Simulation summary

According to DFT (LDA), the (11-20) surface of Nb3V4Sn2 (space group P-3m1) (6.7 Å film) has an electron work function of 4.22 eV.

According to DFT-PBEsol, As substituting for Sn in Cu2Sn (space group P4/nmm) (1 in 8) has a density of states N(E) averaged over approximately E_F ± 0.4 eV of 0.312 states/eV per atom.

At the MACE-MPA-0 (machine-learned potential) level, PdRh2PtAg2 (space group C2/m, monoclinic) shows a Hill-averaged shear modulus G_H of 57.57 GPa, a Hill-averaged Young's modulus of 153.7 GPa, a highest phonon frequency at q = 0 for the cell used in the calculation of 200.3 cm-1, a RhPtAg–PdRhAg mixing energy (P2/m endmembers as reference) of -4.109 meV per atom, a Poisson's ratio ν_H in the Hill approximation of 0.335 and a longitudinal wave speed c_L in a polycrystal of 4.276 km/s.

According to SOGGA, Co3GaC (space group Pm-3m, cubic) has a density of states N(E) averaged over approximately E_F ± 0.4 eV of 0.788 states/eV per atom.

According to HISS, Y2AuZn3Ga4 (space group P-4m2, tetragonal) has a density of states N(E) averaged over approximately E_F ± 0.4 eV of 0.260 states/eV per atom.

At the DFT-r2SCAN level, neutral H at an interstitial site (H_i) in sodium trithiophosphate (space group Cmc21, orthorhombic) (32-atom simulation cell, with respect to the elemental phases) shows an E_f of 1.82 eV.

At the DFT-PBEsol level, TbRh2B2C (space group I4/mmm, tetragonal) shows a lattice parameter along the a axis of 3.754 Å, a lattice parameter c of 10.23 Å, a density of 9.176 g/cm^3, a mean NN distance of 1.909 Å and a smallest interatomic separation of 1.495 Å.

According to DFT-r2SCAN, a (110) film of IrCoCuAl (about 8 Å thick, with Ga for the outermost Al) has a net magnetization of 0.47 Bohr magnetons per atom.